Simulation summary

Task: estimate the r2SCAN with HSE06 band edges result for interstitial Y in YWN3 in C2/c (remark: further charges may be stable).
Answer: (+2/+3) thermodynamic transition level above the valence band edge 2.28 eV, (+2/+3) thermodynamic transition level below the conduction band edge 1.09 eV, (+1/+2) thermodynamic transition level above the valence band edge 2.36 eV and (+1/+2) thermodynamic transition level below the conduction band edge 1.02 eV

Q: What does r2SCAN with HSE06 band edges give for F on O's site in Ba2DySbO6 in Fm-3m?
A: The emission linewidth at room temperature for hole capture by the -1 charge state is 0.77 eV.